Formula, Space group, Case, Functional, Result
hexagonal Na3Li2Co3N3, No. 189, -, r2SCAN, modulus of rigidity (G) 39 GPa; Young modulus 97 GPa
monoclinic SnS2O7, No. 4, -, PBE, mean atomic volume 18.3 Å³/atom
trigonal La8PbC, No. 162, -, r2SCAN, ρ_calc 6.63 g/cc; cohesive energy (E_coh) 4.34 eV/atom; DOS at the Fermi level 1.37 per eV per atom
cubic LiNi2Ga, No. 225, -, PBE, magnetic moment per atom 0.00 μB per atom
tetragonal CsTl4F5, No. 79, -, HSEsol, magnetic moment per atom 0.00 μB per atom
RbZnSb, C2/m, -, r2SCAN+rVV10, formation energy per atom -0.42 eV/atom
Sc2OCl, P-3m1, -, r2SCAN+rVV10, formation energy per atom -2.46 eV/atom
CsCl-type LaIn, No. 221, -, r2SCAN, formation energy per atom -0.64 eV/atom
tetragonal CaBe2N2, No. 140, -, r2SCAN, mean atomic volume 10.6 Å³/atom
monoclinic LiOH·H2O, No. 12, -, optB86b-vdW, mean atomic volume 9.2 Å³/atom
tetragonal Cs2ZnFeO4, No. 82, "double counting: following, kelvin: 600", PBEsol+DMFT at 600 K, magnetic-ion contribution to the states at the poorer edge of that gap 39 %
rhombohedral Co5S6, No. 148, -, r2SCAN, mean atomic volume 13.9 Å³/atom